According to r²SCAN+rVV10, As and Sr on each other's sites in Sr3As2 in Pnma (charge: 0) (remark: ends as another defect, in which an exchanged atom lies far from the site that it was given) has an energy to exchange two nearby atoms of 4.20 eV.

At the r2SCAN level, the interchange of one Ga atom and one Pd atom in Heusler GaPd$_2$Sc (charge: 0) shows an energy to exchange two nearby atoms of 1.13 eV.

According to r2SCAN, Fe and Ir on each other's sites in Fe7Ir in P4/mmm (charge: 0) has an energy to exchange two nearby atoms of -0.01 eV.

At the r2SCAN level, the interchange of one F atom and one O atom in monoclinic Cu$_2$PO$_4$F in C2/c (charge: 0) shows an energy to exchange two nearby atoms of 1.44 eV.